Calculated properties

r²SCAN predicts that an In atom (with a share of the trapped electrons; neighbours O at 2.16, 2.23, 2.24, 2.31 and 2.34 Å; nearest metal In at 2.96 Å; 2.6 Å from the defect) at interstitial H (charge -1; as a hydroxyl; nearest metals Zn at 2.4 Å, Zn at 2.4 Å, In at 2.6 Å, In at 2.7 Å and In at 2.9 Å) in non-crystalline In–Ga–Zn oxide with [In]:[Ga]:[Zn] = 3:1:2 (remark: not checked against measurements; a learned potential made the glass; the structure isn't a minimum in HSE06; it may ionize in a larger cell; metals trap two of the electrons, and in HSE06 such forms are almost never as stable as charge +1; includes a lasting rearrangement of the glass; without the cell's charged background, about 0.2 eV higher per unit of positive charge; with the core hole its sign may differ) has an initial-state ΔBE(In 1s) vs. the In mean in the defect-free film of 0.50 eV and an initial-state In 1s core-level binding energy shift relative to the same atom in the defect-free structure of 0.17 eV.

r²SCAN predicts that an In atom (with a share of the trapped electrons; neighbours O at 2.01, 2.19 and 2.31 Å; nearest metal In at 2.72 Å; 2.7 Å from the defect) at interstitial H (charge -1; as a hydroxyl; nearest metals Zn at 2.6 Å, Zn at 2.6 Å, In at 2.7 Å, Ga at 2.8 Å and Ga at 3.1 Å) in a-InGaZnO$_{4}$ (low density, 4.75 g/cc) (remark: not checked against measurements; a learned potential made the glass; metals trap two of the electrons, and in HSE06 such forms are almost never as stable as charge +1; without the cell's charged background, about 0.2 eV higher per unit of positive charge; with the core hole its sign may differ) has an initial-state ΔBE(In 1s) vs. the In mean in the defect-free film of 0.46 eV and an initial-state In 1s core-level binding energy shift relative to the same atom in the defect-free structure of 0.36 eV.

r²SCAN predicts that an In atom (bonded to 5 O; 3.61 Å from the defect) at an O vacancy (charge 0; the missing O was bonded to 2 In and 1 Ga; nearest metals In at 1.7 Å, In at 1.8 Å, Ga at 2.2 Å, In at 3.6 Å and Zn at 3.8 Å) in non-crystalline In–Ga–Zn oxide with [In]:[Ga]:[Zn] = 10:1:1 (remark: not checked against measurements; a learned potential made the glass; it may ionize in a larger cell; with the core hole its sign may differ) has an initial-state ΔBE(In 1s) vs. the In mean in the defect-free film of -0.06 eV and an initial-state In 1s core-level binding energy shift relative to the same atom in the defect-free structure of -0.02 eV.

r²SCAN predicts that an In atom (bonded to 6 O; to 5 O without the defect; 2.98 Å from the defect) at interstitial H (charge +1; as a hydroxyl; nearest metals Zn at 2.3 Å, In at 2.6 Å, In at 2.6 Å, Zn at 2.6 Å and In at 3.0 Å) in non-crystalline In–Ga–Zn oxide with [In]:[Ga]:[Zn] = 4:2:3 (remark: not checked against measurements; a learned potential made the glass; the structure isn't a minimum in HSE06; includes a lasting rearrangement of the glass; without the cell's charged background, about 0.2 eV higher per unit of positive charge; with the core hole its sign may differ) has an initial-state ΔBE(In 1s) vs. the In mean in the defect-free film of 0.07 eV and an initial-state In 1s core-level binding energy shift relative to the same atom in the defect-free structure of 0.06 eV.

r²SCAN predicts that an In atom (bonded to 6 O; 3.81 Å from the defect) at an O vacancy holding one H (charge -1; as H on metal; the missing O was bonded to 2 In and 2 Zn; nearest metals Zn at 1.5 Å, In at 2.1 Å, In at 2.2 Å, Zn at 2.4 Å and In at 3.4 Å) in non-crystalline In–Ga–Zn oxide with [In]:[Ga]:[Zn] = 2:1:1 (remark: not checked against measurements; a learned potential made the glass; it may ionize in a larger cell; metals trap two of the electrons, and in HSE06 such forms are almost never as stable as charge +1; without the cell's charged background, about 0.2 eV higher per unit of positive charge; with the core hole its sign may differ) has an initial-state ΔBE(In 1s) vs. the In mean in the defect-free film of -0.04 eV and an initial-state In 1s core-level binding energy shift relative to the same atom in the defect-free structure of 0.08 eV.

r²SCAN predicts that an In atom (bonded to 6 O; to 5 O without the defect; 3.60 Å from the defect) at an O vacancy (charge 0; the missing O was bonded to 3 In and 1 Ga; nearest metals In at 2.0 Å, In at 2.1 Å, In at 2.3 Å, Ga at 2.6 Å and In at 3.5 Å) in non-crystalline In–Ga–Zn oxide with [In]:[Ga]:[Zn] = 5:1:3 (remark: not checked against measurements; a learned potential made the glass; it may ionize in a larger cell; with the core hole its sign may differ) has an initial-state ΔBE(In 1s) vs. the In mean in the defect-free film of -0.26 eV and an initial-state In 1s core-level binding energy shift relative to the same atom in the defect-free structure of -0.18 eV.

r²SCAN gives an In atom (bonded to 5 O; 3.70 Å from the defect) at an O vacancy holding one H (charge +1; as H on metal; the missing O was bonded to 1 In, 1 Ga and 1 Zn; nearest metals Ga at 1.8 Å, Zn at 1.9 Å, In at 2.2 Å, In at 3.5 Å and Ga at 3.5 Å) in amorphous In-Ga-Zn oxide (In:Ga:Zn = 2:1:2) (remark: not checked against measurements; a learned potential made the glass; without the cell's charged background, about 0.2 eV higher per unit of positive charge; with the core hole its sign may differ) an initial-state ΔBE(In 1s) vs. the In mean in the defect-free film of 0.29 eV and an initial-state In 1s core-level binding energy shift relative to the same atom in the defect-free structure of 0.09 eV.

r²SCAN predicts that an In atom (bonded to 5 O; 3.34 Å from the defect) at interstitial H (charge -1; as H on metal; nearest metals In at 1.9 Å, In at 1.9 Å, Ga at 2.5 Å, Ga at 2.6 Å and In at 3.2 Å) in a-InGaO (In:Ga = 2:1) (remark: not checked against measurements; a learned potential made the glass; usually not the lowest form at this charge; includes a lasting rearrangement of the glass; without the cell's charged background, about 0.2 eV higher per unit of positive charge; with the core hole its sign may differ) has an initial-state ΔBE(In 1s) vs. the In mean in the defect-free film of -0.27 eV and an initial-state In 1s core-level binding energy shift relative to the same atom in the defect-free structure of -0.14 eV.

r²SCAN gives an In atom (bonded to 6 O; to 5 O without the defect; 2.76 Å from the defect) at interstitial H (charge +1; as a hydroxyl; nearest metals Zn at 2.2 Å, Zn at 2.3 Å, In at 2.7 Å, In at 2.7 Å and In at 2.8 Å) in amorphous In-Ga-Zn oxide (In:Ga:Zn = 4:1:1) (remark: not checked against measurements; a learned potential made the glass; includes a lasting rearrangement of the glass; without the cell's charged background, about 0.2 eV higher per unit of positive charge; with the core hole its sign may differ) an initial-state ΔBE(In 1s) vs. the In mean in the defect-free film of 0.29 eV and an initial-state In 1s core-level binding energy shift relative to the same atom in the defect-free structure of 0.09 eV.

r²SCAN predicts that an In atom (bonded to 5 O; 1.98 Å from the defect) at an O vacancy (charge 0; the missing O was bonded to 1 In and 3 Zn; nearest metals Zn at 1.4 Å, Zn at 1.8 Å, In at 2.0 Å, Zn at 2.5 Å and Zn at 3.1 Å) in a-InZnO (In:Zn = 1:3) (remark: not checked against measurements; a learned potential made the glass; the structure isn't a minimum in HSE06; with the core hole its sign may differ) has an initial-state ΔBE(In 1s) vs. the In mean in the defect-free film of 0.52 eV and an initial-state In 1s core-level binding energy shift relative to the same atom in the defect-free structure of 0.42 eV.

r²SCAN predicts that an In atom (bonded to 5 O; 3.78 Å from the defect) at an O vacancy holding one H (charge -1; as H on metal; the missing O was bonded to 2 In and 1 Ga; nearest metals In at 1.4 Å, In at 1.8 Å, Ga at 2.3 Å, Zn at 3.4 Å and Zn at 3.4 Å) in non-crystalline In–Ga–Zn oxide with [In]:[Ga]:[Zn] = 1:3:2 (remark: not checked against measurements; a learned potential made the glass; metals trap two of the electrons, and in HSE06 such forms are almost never as stable as charge +1; without the cell's charged background, about 0.2 eV higher per unit of positive charge; with the core hole its sign may differ) has an initial-state ΔBE(In 1s) vs. the In mean in the defect-free film of -0.32 eV and an initial-state In 1s core-level binding energy shift relative to the same atom in the defect-free structure of 0.13 eV.

r²SCAN gives an In atom (bonded to 6 O; to 5 O without the defect; 2.64 Å from the defect) at interstitial H (charge -1; as a hydroxyl; nearest metals Zn at 2.5 Å, Zn at 2.5 Å, Zn at 2.6 Å, In at 2.6 Å and In at 2.6 Å) in a-InZnO (In:Zn = 1:1) (remark: not checked against measurements; a learned potential made the glass; metals trap two of the electrons, and in HSE06 such forms are almost never as stable as charge +1; without the cell's charged background, about 0.2 eV higher per unit of positive charge; with the core hole its sign may differ) an initial-state ΔBE(In 1s) vs. the In mean in the defect-free film of -0.32 eV and an initial-state In 1s core-level binding energy shift relative to the same atom in the defect-free structure of -0.36 eV.

r²SCAN predicts that an In atom (bonded to 6 O; 3.80 Å from the defect) at an O vacancy (charge +2; the missing O was bonded to 1 In, 2 Ga and 1 Zn; nearest metals Ga at 2.4 Å, Zn at 2.5 Å, In at 2.5 Å, Ga at 2.8 Å and Ga at 3.6 Å) in amorphous In-Ga-Zn oxide (In:Ga:Zn = 1:2:1) (remark: not checked against measurements; a learned potential made the glass; without the cell's charged background, about 0.2 eV higher per unit of positive charge; with the core hole its sign may differ) has an initial-state ΔBE(In 1s) vs. the In mean in the defect-free film of -0.74 eV and an initial-state In 1s core-level binding energy shift relative to the same atom in the defect-free structure of -0.12 eV.

r²SCAN gives an In atom (bonded to 6 O; 2.88 Å from the defect) at interstitial H (charge -1; as a hydroxyl; nearest metals In at 2.4 Å, In at 2.5 Å, In at 2.6 Å, Ga at 2.9 Å and In at 2.9 Å) in amorphous In-Ga oxide (In:Ga = 3:1) (remark: not checked against measurements; a learned potential made the glass; it may ionize in a larger cell; metals trap two of the electrons, and in HSE06 such forms are almost never as stable as charge +1; without the cell's charged background, about 0.2 eV higher per unit of positive charge; with the core hole its sign may differ) an initial-state ΔBE(In 1s) vs. the In mean in the defect-free film of -0.25 eV and an initial-state In 1s core-level binding energy shift relative to the same atom in the defect-free structure of 0.02 eV.